Task: estimate the DFT (r2SCAN) result for B2Ti2V [Immm].
Answer: abs. cross section per particle volume (small sphere in water, 400–700 nm) 13 μm²/μm³ and abs. cross section per particle volume (small sphere in water, 700–1350 nm) 5.6 μm²/μm³

Task: estimate the DFT (r2SCAN) result for CoIrNiTa [Pmmm].
Answer: elastic constant C11 394 GPa, elastic constant C12 188 GPa, elastic constant C13 237 GPa, elastic constant C22 387 GPa, elastic constant C23 174 GPa and elastic constant C33 441 GPa

Q: What does DFT (r2SCAN) give for CaNiP2V [I-4m2]?
A: The distance between the nearest nickel and phosphorus atoms is 2.30 Å, the distance between the nearest vanadium and phosphorus atoms is 2.30 Å and the distance between the nearest calcium and phosphorus atoms is 3.13 Å.

Task: estimate the DFT (r2SCAN) result for MoNi4V [C2/m].
Answer: abs. cross section per particle volume (small sphere in water, 400–700 nm) 8.0 μm²/μm³ and abs. cross section per particle volume (small sphere in water, 700–1350 nm) 3.4 μm²/μm³

Task: estimate the DFT (r2SCAN) result for Au2BaPd [R-3m].
Answer: average volume of barium atoms by Bader partitioning 27.8 Å^3, average volume of palladium atoms by Bader partitioning 23.0 Å^3 and average volume of gold atoms by Bader partitioning 25.8 Å^3

Q: What does DFT (r2SCAN) give for AsSi3V12 [Pmmm]?
A: The elastic constant C11 is 322 GPa, the elastic constant C12 is 146 GPa, the elastic constant C13 is 155 GPa, the elastic constant C22 is 323 GPa, the elastic constant C23 is 146 GPa and the elastic constant C33 is 336 GPa.

Q: What does DFT (r2SCAN) give for CsF3MoO2 [Imma]?
A: The splitting of the top two valence bands is 0.14 eV.

Task: estimate the DFT (r2SCAN) result for B4NbTi [Immm].
Answer: E_form -0.95 eV atom⁻¹

Q: What does r2SCAN+rVV10 give for Ba2Sn2Sb2P [C2/m]?
A: The shear elastic modulus is 15.9 GPa, the Young's modulus (Y) is 41.7 GPa, the ν is 0.31, the calculated density is 5.67 g/cm3, the hydrostatic bulk modulus is 36.3 GPa and the universal anisotropy is 1.7.

Task: estimate the DFT (r2SCAN) result for ZrPtAl [P-62c].
Answer: abs. cross section per particle volume (small sphere in water, 400–700 nm) 14 μm²/μm³ and abs. cross section per particle volume (small sphere in water, 700–1350 nm) 3.6 μm²/μm³

Q: What does DFT (r2SCAN) give for Pr5Sn3 [I4/mcm]?
A: The N(E_F) is 0.78 per eV per atom.

Q: What does r2SCAN+rVV10 give for Ba2ScSe5Sn [Cmc2_1]?
A: The Bader partial charge averaged over Ba sites is 1.45 e, the Bader partial charge averaged over Sc sites is 1.81 e, the Bader partial charge averaged over Sn sites is 1.00 e and the Bader partial charge averaged over Se sites is -1.14 e.